DFT results

Compound & Symmetry & Case & Theory & Remark & Result \\
\hline
NO adsorbate layer on the Si termination of C49-TiSi$_{2}$(021) (axis convention a < c < b) & - & surface cell area 1.36 nm² & r2SCAN+rVV10//rev-vdW-DF2 & not checked against measurements; at best metastable in rev-vdW-DF2 & average adsorption energy per adsorbate at a coverage of 3.7 nm⁻² (negative if bound) -2.62 eV \\
CN/Al$_{3}$Ti(110) (Al-terminated) & - & - & rev-vdW-DF2 & this method missed its lab check & formation energy (gas-phase references: CH$_{4}$, NH$_{3}$, H$_{2}$) 1.99 eV \\
monoclinic HfO$_{2}$ & P2$_{1}$/c & (Ba$_{Hf}$ + C$_{O}$) complex, charge +2, at a 3-fold site of O, C1 symmetry, local vibrational mode: the 3rd highest of 3 & r²SCAN & its lab check passed, but had no case like this; the structure may be metastable in r2SCAN; may lie within the host's longitudinal optical band & harmonic frequency ω 853 cm-1; vibrational frequency in the harmonic approximation with the defect's C labelled as ¹³C rather than ¹²C 849 cm-1 \\
gas-phase protolysis Ir(EtCp)(cod) + HCl → Ir(cod)Cl + EtCpH & - & EtCpH: 1-ethylcyclopentadiene, cod: 1,5-cyclooctadiene & ωB97M-V//ωB97X-D3(BJ) & this method missed its lab check on transition metals' reaction enthalpies & heat of reaction ΔH at 298 K 116.3 kJ/mol; reaction free energy ΔG at 100 °C and 1 bar 93.1 kJ/mol; reaction free energy ΔG at 200 °C and 1 bar 86.8 kJ/mol; reaction free energy ΔG at 300 °C and 1 bar 80.6 kJ/mol; reaction free energy ΔG at 400 °C and 1 bar 74.6 kJ/mol \\
HfO$_{2}$:Al,Ta (6.25 and 6.25 cat%, respectively) in the monoclinic P21/c phase & - & coherent with the (001) plane of the polar phase at -2% biaxial strain, in its own most stable orientation, one SQS supercell (Hf$_{28}$Al$_{2}$Ta$_{2}$O$_{64}$) & HSE06 on r2SCAN+rVV10 geometries & not checked against measurements & calculated VBM–CBM gap (counting any defect levels) 5.27 eV \\
gaseous ScCp2(CF3) & - & - & PBE0-D3(BJ) & - & shortest Sc-C distance, centre to ligand 2.247 Å; longest Sc–C coordination distance at the Sc center 2.472 Å; IAO charge on the central Sc 1.25 e; net Bader charge on the Sc center 1.84 e \\
(0001) surface of ruthenium carrying 4.0 Cl per nm² on the terrace & - & etch step *RuCl2 + *Cl → RuCl3(g) (the Ru is an adatom, and takes Cl from the terrace), 1.01 nm² surface cell & r2SCAN+rVV10 & other bonds change too; the open-shell product is less sure & ΔZPE of reaction with the products at infinite separation -0.05 eV \\
amorphous InZnO_x (In/Zn = 1/5) & - & O atom (bonded to 1 In and 3 Zn; 3.93 Å from the defect) at an O vacancy (charge +2; the missing O was bonded to 4 Zn; nearest metals Zn at 2.1 Å, Zn at 2.5 Å, Zn at 2.6 Å, Zn at 2.7 Å and Zn at 3.7 Å) & r²SCAN & not checked against measurements; a learned potential made the glass; includes a lasting rearrangement of the glass; without the cell's charged background, about 0.2 eV higher per unit of positive charge; with the core hole its sign may differ & initial-state contribution to the O 1s binding energy shift from the average over O atoms in the defect-free film -0.24 eV; initial-state ΔBE(O 1s) vs. the same atom without the defect 0.32 eV \\
gas-phase reaction In(NEt2) → In + NEt2 & - & - & a collision-limit estimate on r2SCAN-D4//PBE0-D3(BJ) & not checked against measurements; spin-orbit coupling is treated only roughly & upper limit of log10 k∞ (k∞ in s⁻¹) at 200 °C -8.8; upper limit of log10 k∞ (k∞ in s⁻¹) at 300 °C -4.4; upper limit of log10 k∞ (k∞ in s⁻¹) at 400 °C -1.3 \\
SiMe3(NMe2) adsorbed on bare Rh(111) & - & coverage 1.01 per nm², intact & r2SCAN+rVV10 & - & deformation energy of the surface 0.17 eV; adsorbate strain energy (distortion/interaction analysis) 0.33 eV; interaction energy between the deformed adsorbate and the deformed surface -2.03 eV; nonlocal vdW term of the adsorption energy -0.77 eV \\
quartz (SiO$_{2}$) & P3$_{2}$21 & (C$_{O}$ + P$_{Si}$) complex, charge +1, spin 1, about C1 symmetry, nucleus: P with 3 O at 1.53 Å and 1 C at 1.71 Å, part of the defect, 1.71 Å from the atom with the most spin & HSE06 & the isotropic part lacks core polarization & ³¹P A-tensor principal component of least magnitude -62.3 MHz; ³¹P principal hyperfine coupling constant (intermediate in magnitude) -65.1 MHz; ³¹P HFC A$_{zz}$ (principal value of largest magnitude) -79.1 MHz \\
gas-phase dissociative electron attachment e⁻ + Ir(Me-amd)(C2H4) → Ir(Me-amd)⁻ (rearranged) + C2H4 & - & Me-amd: N,N'-dimethylacetamidinato & PBE0-D3(BJ)//ωB97X-D3(BJ) & not checked against measurements; includes a large, rough spin-orbit shift & thermochemical threshold at 0 K 1.94 eV \\
hydroxylated monoclinic ZrO2(-111), with 4.5 bridging OH per nm² & - & surface Zr atom (bonded to 6 O, and to S of the adsorbate; 1.7 Å below the adsorbate-free surface's top heavy atom) beside reacted EtSH (split into C2H5S (on Zr) and H (on O)), coverage 0.75 per nm² & r2SCAN on r2SCAN+rVV10 geometries & other products may be lower & ground-state Bader charge of Zr 2.58 e; Bader charge on core-ionised Zr, counting the hole's positive charge 2.57 e \\
gaseous Zr(OMe)3(SMe) & - & name: (methanethiolato)trimethoxozirconium & PBE0-D3(BJ)//ωB97X-D3(BJ) & not checked against measurements & ionization energy without geometry relaxation 8.23 eV; adiabatic ionization energy 7.80 eV \\
gaseous GaF3 & - & name: gallium trifluoride & CCSD(T)//ωB97X-D3(BJ) & - & ionization energy without geometry relaxation 15.29 eV \\
gaseous CH3C(CH2)CCH & - & 10 Pa in 100 Pa of N2 & unimolecular rate theory on ωB97M(2)//PBE0-D3(BJ) & the same calculation in ωB97M-V missed its lab check on main-group rates; faster routes may be missing & decadic logarithm of the maximum total rate coefficient for single-step unimolecular decomposition in s⁻¹ at 100 °C -36.0; decadic logarithm of the maximum total rate coefficient for single-step unimolecular decomposition in s⁻¹ at 200 °C -24.4; decadic logarithm of the maximum total rate coefficient for single-step unimolecular decomposition in s⁻¹ at 300 °C -16.8; decadic logarithm of the maximum total rate coefficient for single-step unimolecular decomposition in s⁻¹ at 400 °C -11.5; lower-limit temperature for total one-step unimolecular decomposition at 0.01 s⁻¹ 710 °C \\